DFT results

Crystal, Space group, Method, Density [g/cm³], Cohesive energy [eV/atom]
BaB2OF6, C2/c, PBE, 3.15, 5.60